DFT results

| Compound | Space group | Case | Functional | Remark | Result |
|---|---|---|---|---|---|
| Cu3Al | Pmmn | - | LDA | - | electronic DOS in a window of about ±0.2 eV centered on the Fermi energy 0.312 states/eV per atom |
| SiC | P-6m2 | - | PBE | - | electronic DOS in a window of about ±0.2 eV centered on the Fermi energy 0.292 states/eV per atom; average electron speed at the Fermi level 10.66 10⁵ m/s; ΔE relative to R3m 1307 meV atom⁻¹ |
| Rh3Pb2Se2 | R-3m | - | SCAN | - | electronic DOS in a window of about ±0.2 eV centered on the Fermi energy 0.409 states/eV per atom |
| B1 TaC | - | - | PBE | - | electronic DOS in a window of about ±0.2 eV centered on the Fermi energy 0.316 states/eV per atom; average electron speed at the Fermi level 9.647 10⁵ m/s |
| Ta2Nb4CN2 | C2 | -1% uniaxial strain along [001] | PBE | - | electronic DOS in a window of about ±0.2 eV centered on the Fermi energy 0.333 states/eV per atom; strain energy Es 1.618 meV atom⁻¹; axial stress under uniaxial loading (tensile positive) -3.605 GPa |
| LiIrAl2 | Fm-3m | on the lattice of LiIrGa2 | r2SCAN+SOC | - | electronic DOS in a window of about ±0.2 eV centered on the Fermi energy 0.378 states/eV per atom; average electron speed at the Fermi level 7.475 10⁵ m/s |
| ordered HfVGe0.5Si0.5 | P4mm | - | PBE | - | electronic DOS in a window of about ±0.2 eV centered on the Fermi energy 0.430 states/eV per atom |
| ordered HfSe0.5Te1.5 | P3m1 | fixed Mo2SeTe3 cell | rVV10 | - | electronic DOS in a window of about ±0.2 eV centered on the Fermi energy 0.806 states/eV per atom |
| In2AuSb3 | Imm2 | - | PBE+D3 | - | electronic DOS in a window of about ±0.2 eV centered on the Fermi energy 0.447 states/eV per atom |
| Mn2Fe2Co | Cm | +2.4% biaxial strain in the (001) plane | PBEsol | doubtful | electronic DOS in a window of about ±0.2 eV centered on the Fermi energy 1.462 states/eV per atom; DOS spin polarization near EF -9.83 %; max. atomic spin moment ms 1.373 μB; strain energy Es 14.54 meV atom⁻¹; mean in-plane normal stress in the tension-positive convention 9.123 GPa |
| LaHg2 | P6/mmm | (0001)-plane biaxial strain: -2% | r²SCAN | - | electronic DOS in a window of about ±0.2 eV centered on the Fermi energy 0.756 states/eV per atom; average electron speed at the Fermi level 4.543 10⁵ m/s; strain energy Es 8.044 meV atom⁻¹; mean in-plane normal stress in the tension-positive convention -2.519 GPa |
| RhPt2Ni | P3m1 | fixed RhCo2Ni cell | r²SCAN | - | electronic DOS in a window of about ±0.2 eV centered on the Fermi energy 1.178 states/eV per atom; average electron speed at the Fermi level 3.698 10⁵ m/s; DOS spin polarization near EF -26.50 %; max. atomic spin moment ms 0.888 μB |